Calculated properties

Sr3Pd4Bi4 (107) surface (No. 71), Pd-terminated, with Pd and 2 Bi beneath by r2SCAN+rVV10 => average surface stress (fxx + fyy)/2 (positive in tension) 0.6 N/m
Al7BN8 (No. 8), Na(B), defect formation energy minimized over growth conditions by r2SCAN with HSE06 band edges (remark: further charges may be stable) => defect formation energy at mid-gap -0.08 eV
ScxY1−xN (x = 0.892) (No. 225), disordered solid solution by DFT-r2SCAN => average first-neighbour Sc–N interatomic distance 2.27 Å, average first-neighbour Y–N interatomic distance 2.34 Å
BaIn2O4 (P21/c), (100) surface, ending in O over BaIn, from the bulk band edges by DFT-HSE06 => ionisation energy 6.08 eV
diamond cubic Si (Fd-3m), Ag on Si's site next to interstitial H by DFT-HSE06 => complex binding energy (Ag(Si)^{0} + H(i)^{+1} → (Ag(Si)–H(i))^{+1}, isolated defects minus complex) 0.91 eV, complex binding energy (Ag(Si)^{-1} + H(i)^{+1} → (Ag(Si)–H(i))^{0}, isolated defects minus complex) 1.50 eV, complex binding energy (Ag(Si)^{0} + H(i)^{-1} → (Ag(Si)–H(i))^{-1}, isolated defects minus complex) 1.56 eV
Nb3TeI7 (P3m1), O on I's site, site 3d at 0.83 0.17 0.74, in equilibrium with the phases into which the crystal would decompose by r2SCAN+rVV10 with HSE06 band edges => formation energy at the VBM for charge state +1 0.94 eV, formation energy at the VBM for charge state 0 1.34 eV, formation energy at the VBM for charge state -1 2.35 eV
ordered Mg0.5Cd0.5Te (110) surface (No. 122), MgCdTe2-terminated, with MgCdTe2 beneath, from the bulk band edges by DFT-HSE06 => electron affinity (EA) 3.64 eV
L12 ZrIr3 (100) surface, terminated by half a plane of Ir, with ZrIr beneath by DFT-r2SCAN => workfunction 4.54 eV
MgPdAgGa (F-43m), (100) surface, ending in MgGa over PdAg by DFT-r2SCAN => workfunction 3.45 eV
C18H16CdN14O2 (10-1) surface (No. 2), terminated by 2 H, with C beneath, from the bulk band edges by r2SCAN+rVV10 => ionisation energy 6.26 eV
Ba3P6O6N8 (P-3), F on O's site by r2SCAN with HSE06 band edges (remark: further charges may be stable) => (+1/-1) thermodynamic transition level above the valence band edge 2.85 eV, (+1/-1) thermodynamic transition level below the conduction band edge 3.17 eV
tetragonal SrCuO2 (001) surface, terminated by half a plane of CuO2, with Sr beneath by DFT-r2SCAN => surface energy per unit area 1.30 J m-2
orthorhombic CaVO3 (Pnma), (010) surface, ending in O over V by DFT-r2SCAN => workfunction 4.42 eV
Na2ZnS2 (101) surface (No. 72), Na-terminated, with S beneath by DFT-r2SCAN => surface energy per unit area 0.44 J m-2
1T-tin(IV) selenide, Nb(Sn) by r2SCAN+rVV10 with HSE06 band edges => spectral width of the emission at T = 300 K (h⁺ capture, initial q = 0) 0.25 eV
Zr(AsO4)F (001) surface (No. 12), O-terminated, with As beneath, from the bulk band edges by DFT-r2SCAN => electron affinity (EA) 5.18 eV
Sr2MgTeO6 (No. 12), N(O), 8j site at (0.02, 0.26, 0.28), most favorable growth conditions for the defect by r2SCAN with HSE06 band edges => defect formation energy at mid-gap 3.76 eV
K2MnP2S6 (011) surface (No. 14), KS2-terminated, with K beneath, from the bulk band edges by r2SCAN+rVV10 => ionisation energy 4.94 eV
K2AuSb (Cmcm), (100) surface, ending in K over AuSb, from the bulk band edges by r2SCAN+rVV10 => ionisation energy 2.05 eV
Si2SeS3 (Cm), Al on Si's site by DFT-HSE06 (remark: further charges may be stable) => (0/-1) thermodynamic transition level above the valence band edge 0.72 eV, (0/-1) thermodynamic transition level below the conduction band edge 2.77 eV
Sr3B2S6 (110) surface (No. 15), Sr-terminated, with S beneath by DFT-r2SCAN => surface energy per unit area 0.41 J m-2
Sr2InTaO6 (P21/c), Li on Sr's site by r2SCAN with HSE06 band edges => (0/-1) thermodynamic transition level above the valence band edge 0.95 eV, (0/-1) thermodynamic transition level below the conduction band edge 4.90 eV
SbSiSe3 (No. 148) by r2SCAN+rVV10 => electron affinity of the monolayer 4.16 eV, geometric thickness of one layer (without vdW radii) 3.69 Å, relaxation strain of the exfoliated layer -0.2 %, stacking period per layer in the parent crystal 6.79 Å, min. interlayer contact length 3.81 Å
MnGa4 (No. 229), V(Ga)^{0}, Ga-rich growth conditions by DFT-r2SCAN => formation energy of the unrelaxed defect 2.11 eV, ΔM_net 0.0 μ_B
ZrCuSiAs-type LaMnAsO (101) surface, La-terminated, with MnO beneath by DFT-r2SCAN => surface energy per unit area 1.01 J m-2
ordered BeSiAs0.5P1.5 (No. 5), Al(Be) by DFT-HSE06 => (+1/0) thermodynamic transition level above the valence band edge 1.63 eV, (+1/0) thermodynamic transition level below the conduction band edge 0.05 eV
Bi8Se3 (01-12) surface (No. 166), Bi-terminated, with Se and Bi beneath and, on the other side, Se-terminated, with Bi beneath by r2SCAN+rVV10 => surface energy averaged over both terminations 0.56 J m-2, mean direction-averaged surface stress (tensile positive) 0.5 N/m
MoTeO6 (R-3), Te vacancy, in equilibrium with the phases into which the crystal would decompose by r2SCAN with HSE06 band edges (remark: further charges may be stable) => formation energy at the VBM for charge state +2 4.16 eV, formation energy at the VBM for charge state +1 5.29 eV, formation energy at the VBM for charge state 0 5.09 eV, formation energy at the VBM for charge state -1 6.62 eV, formation energy at the VBM for charge state -2 7.82 eV, formation energy at the VBM for charge state -3 10.73 eV
MgO (Fm-3m), interstitial Au by r2SCAN with HSE06 band edges (remark: further charges may be stable) => zero-phonon transition energy for hole capture by the q = 0 defect 5.19 eV, reorganisation energy λ for hole capture by a centre of charge 0 1.59 eV, mean phonon energy Eph for capture of a hole by the 0 charge state 53 meV, classical hole capture barrier from the configuration coordinate diagram (initial charge 0) 2.03 eV, emission peak energy for radiative hole capture in charge state 0 3.60 eV, spectral width of the emission at T = 300 K (h⁺ capture, initial q = 0) 0.78 eV
C22H28MnN4O6 (No. 2) by r2SCAN+rVV10 => magnetic moment per atom 0.08 μ_B/atom
Na2HfSi2O7 (P-1), Dy on Na's site, site 2i at 0.26 0.15 0.51 by r2SCAN with HSE06 band edges => N_unpaired (excluding 4f, q = +2) 0.00, N_unpaired (excluding 4f, q = +1) 1, N_unpaired (excluding 4f, q = 0) 0.00
LaErS3 (P21/m), (10-3) surface, ending in S over Er, ErS, LaS and S, from the bulk band edges by DFT-HSE06 (remark: 4f levels left out) => electron affinity (EA) 4.37 eV